First-principles data

We ran scalar-relativistic PBE0 on a two-atom system of uncharged Zn and Pt in free space (lowest state found, E(AB) − E(A) − E(B)) (remark: not checked against measurements) and found that its interaction energy ΔE_int at 0.35 Å is 8138.5 eV, its interaction energy ΔE_int at 0.4 Å is 5537.0 eV, its interaction energy ΔE_int at 0.45 Å is 3899.4 eV, its interaction energy ΔE_int at 0.5 Å is 2803.3 eV, its interaction energy ΔE_int at 0.6 Å is 1471.2 eV and its interaction energy ΔE_int at 0.7 Å is 805.0 eV.

We ran scalar-relativistic r2SCAN on a two-atom system of uncharged Zr and Au in free space (lowest state found, E(AB) − E(A) − E(B)) (remark: not checked against measurements; r2SCAN's free Zr atom has a configuration that isn't the lowest in CCSD(T)) and found that its interaction energy ΔE_int at 1.1 Å is 157.5 eV, its interaction energy ΔE_int at 1.2 Å is 99.43 eV, its interaction energy ΔE_int at 1.3 Å is 63.12 eV, its interaction energy ΔE_int at 1.4 Å is 40.02 eV, its interaction energy ΔE_int at 1.5 Å is 25.02 eV and its interaction energy ΔE_int at 1.6 Å is 15.28 eV.

When an isolated pair of neutral Be and Rb atoms (lowest electronic state found, relative to the separate atoms) is calculated with scalar-relativistic PBE0 (remark: not checked against measurements), the interaction energy ΔE_int at 0.1 Å is 10253.6 eV, the interaction energy ΔE_int at 0.125 Å is 7094.9 eV, the interaction energy ΔE_int at 0.15 Å is 5127.7 eV, the interaction energy ΔE_int at 0.2 Å is 2951.1 eV, the interaction energy ΔE_int at 0.25 Å is 1886.9 eV and the interaction energy ΔE_int at 0.3 Å is 1302.6 eV.

We ran scalar-relativistic LDA on an isolated neutral Cu–Cu atom pair (lowest state found, E(AB) − E(A) − E(B)) (remark: not checked against measurements) and found that its interaction energy ΔE_int at 2 Å is -2.642 eV.

We ran scalar-relativistic PBE0 on a two-atom system of uncharged Mg and La in free space (lowest state found, E(AB) − E(A) − E(B)) (remark: not checked against measurements) and found that its interaction energy ΔE_int at 1.2 Å is 63.13 eV, its interaction energy ΔE_int at 1.3 Å is 45.82 eV, its interaction energy ΔE_int at 1.4 Å is 32.72 eV, its interaction energy ΔE_int at 1.5 Å is 23.28 eV, its interaction energy ΔE_int at 1.6 Å is 16.55 eV and its interaction energy ΔE_int at 1.8 Å is 8.418 eV.

We ran scalar-relativistic Hartree-Fock on a two-atom system of uncharged Fe and Nb in free space (lowest state found, E(AB) − E(A) − E(B)) (remark: not checked against measurements) and found that its interaction energy ΔE_int at 1.2 Å is 39.72 eV, its interaction energy ΔE_int at 1.3 Å is 25.97 eV, its interaction energy ΔE_int at 1.4 Å is 17.53 eV, its interaction energy ΔE_int at 1.5 Å is 12.36 eV, its interaction energy ΔE_int at 1.6 Å is 9.006 eV and its interaction energy ΔE_int at 1.8 Å is 4.782 eV.

We ran scalar-relativistic MP2 on a two-atom system of uncharged Kr and Os in free space (lowest state found, E(AB) − E(A) − E(B)) (remark: not checked against measurements; lacks spin-orbit coupling, which matters here) and found that its interaction energy ΔE_int at 3.25 Å is 0.076 eV.

We ran scalar-relativistic MP2 on a two-atom system of uncharged Sr and Tc in free space (lowest state found, E(AB) − E(A) − E(B)) (remark: not checked against measurements) and found that its interaction energy ΔE_int at 1 Å is 192.2 eV, its interaction energy ΔE_int at 1.1 Å is 120.3 eV, its interaction energy ΔE_int at 1.2 Å is 75.77 eV, its interaction energy ΔE_int at 1.3 Å is 47.87 eV, its interaction energy ΔE_int at 1.4 Å is 29.52 eV and its interaction energy ΔE_int at 1.5 Å is 17.71 eV.

When an isolated pair of neutral Ga and Os atoms (lowest electronic state found, relative to the separate atoms) is calculated with scalar-relativistic r2SCAN (remark: not checked against measurements), the interaction energy ΔE_int at 0.35 Å is 8167.3 eV, the interaction energy ΔE_int at 0.4 Å is 5543.1 eV, the interaction energy ΔE_int at 0.45 Å is 3896.2 eV, the interaction energy ΔE_int at 0.5 Å is 2800.3 eV, the interaction energy ΔE_int at 0.6 Å is 1471.2 eV and the interaction energy ΔE_int at 0.7 Å is 802.3 eV.

When a two-atom system of uncharged Be and Sc in free space (lowest state found, E(AB) − E(A) − E(B)) is calculated with scalar-relativistic Hartree-Fock (remark: not checked against measurements), the interaction energy ΔE_int at 0.3 Å is 870.0 eV, the interaction energy ΔE_int at 0.35 Å is 602.5 eV, the interaction energy ΔE_int at 0.4 Å is 432.3 eV, the interaction energy ΔE_int at 0.45 Å is 321.3 eV, the interaction energy ΔE_int at 0.5 Å is 246.7 eV and the interaction energy ΔE_int at 0.6 Å is 154.6 eV.

We ran scalar-relativistic r2SCAN on a two-atom system of uncharged Cr and Pd in free space (lowest state found, E(AB) − E(A) − E(B)) (remark: not checked against measurements) and found that its interaction energy ΔE_int at 0.6 Å is 1000.6 eV, its interaction energy ΔE_int at 0.7 Å is 548.6 eV, its interaction energy ΔE_int at 0.8 Å is 313.9 eV, its interaction energy ΔE_int at 0.9 Å is 187.1 eV, its interaction energy ΔE_int at 1 Å is 114.5 eV and its interaction energy ΔE_int at 1.1 Å is 70.74 eV.

When a two-atom system of uncharged Cl and Ru in free space (lowest state found, E(AB) − E(A) − E(B)) is calculated with scalar-relativistic MP2 (remark: not checked against measurements), the interaction energy ΔE_int at 0.35 Å is 3710.3 eV, the interaction energy ΔE_int at 0.4 Å is 2587.7 eV, the interaction energy ΔE_int at 0.45 Å is 1847.2 eV, the interaction energy ΔE_int at 0.5 Å is 1357.0 eV, the interaction energy ΔE_int at 0.6 Å is 779.9 eV and the interaction energy ΔE_int at 0.7 Å is 473.8 eV.